DFT results

S substituting for C (6-fold site) in Nb2VCN2 (P3m1) (1 in 8) was studied in optB88-vdW, where its density of states within about 0.4 eV of the Fermi level equals 0.434 states/eV per atom.
Al-site Mn in gamma′-trinickel aluminide (1 in 8) was studied in r2SCAN+rVV10, where its density of states within about 0.4 eV of the Fermi level equals 0.618 states/eV per atom, its spin polarisation near the Fermi level equals -42.83 %, its net spin moment of the cell equals 12.26 μB and its largest spin moment on one atom equals 3.656 μB.
Nb-site Ti in trigonal niobium molybdenum chromium carbide NbMo2CrC2 (P3m1) (1 in 4) was studied in DFT-r2SCAN (remark: doubtful: the average over energy may be far from the value at the Fermi level itself, and can even change the other way), where its density of states within about 0.4 eV of the Fermi level equals 0.544 states/eV per atom.
Within GAM, Ru substituting for Ir in IrSn (P-3m1) (1 in 18) is found to have a density of states within about 0.4 eV of the Fermi level of 0.441 states/eV per atom.
Within HISS, Gd-site Hf in trigonal Mg-Gd-Ag compound MgGdAg (P31m) (1 in 9) (remark: not the ground state) is found to have a density of states within about 0.4 eV of the Fermi level of 0.584 states/eV per atom, a spin polarisation near the Fermi level of 1.13 %, a net spin moment of the cell of 63.78 μB and a largest spin moment on one atom of 7.371 μB.
A neutral missing Mo atom (next to 2 Mo and 6 V) in rhombohedral V-Mo compound V2Mo3 (R-3m) (35-atom cell) was studied in DFT-PBEsol, where its density of states within about 0.4 eV of the Fermi level equals 0.779 states/eV per atom.
B-site P in rhombohedral lanthanum palladium boride La2Pd6B (R-3m) (1 in 4) was studied in WC, where its density of states within about 0.4 eV of the Fermi level equals 0.335 states/eV per atom.
Within DFT (LDA), Ti-site As in trigonal TiSi2 (titanium disilicide) (P3_212) (1 in 9) is found to have a density of states within about 0.4 eV of the Fermi level of 0.421 states/eV per atom.